## Ti(CH3)2Cp2 adsorbed on Si-terminated C54-TiSi2(111) precovered with 7.7 CH3 per nm², simulation cell of 1.82 nm² in the surface plane
rev-vdW-DF2 results
remark: the surface itself rearranges
longest Ti-C bond length within the adsorbate: 2.44 Å
longest C-C bond length within the adsorbate: 1.42 Å